DFT results

AgCu (P4/nmm) / PBEsol / atomic volume 14.1 Å3/atom